DFT results

Formula	System	Theory	Calculated min. direct gap [eV]	observed
tetragonal calcium titanium trioxide perovskite	+0.8% uniaxial strain along [100]	r²SCAN	2.724	unstrained CaTiO3 (orthorhombic perovskite, Pnma): smallest direct gap 3.5 eV (Gamma-Gamma, approximate)